Computed values

- monoclinic Bi2ScNaSb2 (space group Pm): DFT (PBE) (remark: doubtful) density of states at the Fermi level 0.512 states/eV per atom
- TaZrSi2 (space group R-3m), +2% biaxial strain in the (0001) plane: DFT (r2SCAN) density of states at the Fermi level 0.539 states/eV per atom, strain energy E_s 6.856 meV per atom, half-trace of the in-plane stress tensor (compression negative) 2.900 GPa
- trigonal GaInNAs (space group P3m1), uniaxial [1-100] strain of +3.6%, laterally clamped: DFT (PBEsol) density of states at the Fermi level 0.355 states/eV per atom, strain energy E_s 5.878 meV per atom, uniaxial normal stress (compression negative) 2.513 GPa
- cubic Laves phase Co2Ti, ε_[001] = -1.5%, uniaxial: DFT (PBE) density of states at the Fermi level 1.513 states/eV per atom, strain energy E_s 1.994 meV per atom, uniaxial normal stress (compression negative) -3.544 GPa
- GaAlNP (space group Pmm2), -0.5% uniaxial strain along [100]: DFT (LDA) density of states at the Fermi level 0.040 states/eV per atom
- trigonal W2MoTaCN3 (space group P3m1): DFT (PBEsol) density of states at the Fermi level 0.311 states/eV per atom
- δ′-NbN (space group P63/mmc), started as NiAs type: DFT (r2SCAN) density of states at the Fermi level 0.292 states/eV per atom, mean carrier speed at the Fermi energy 4.583 10⁵ m/s
- rhombohedral SbBPAs (space group R3m): DFT (PBE) density of states at the Fermi level 0.190 states/eV per atom, mean carrier speed at the Fermi energy 6.217 10⁵ m/s
- tetragonal NbBiMg2N4 (space group I-4m2): SCAN density of states at the Fermi level 0.130 states/eV per atom
- hexagonal Ti6BSi2 (space group P-62m): PW91 density of states at the Fermi level 0.619 states/eV per atom
- anti-CdI2-type Ta2C: DFT (LDA) density of states at the Fermi level 0.226 states/eV per atom, mean carrier speed at the Fermi energy 4.112 10⁵ m/s
- tetragonal NbZrN2 (space group P4/mmm): DFT (LDA) density of states at the Fermi level 0.412 states/eV per atom, mean carrier speed at the Fermi energy 9.064 10⁵ m/s, total-energy difference E − E_P3m1 -489.4 meV per atom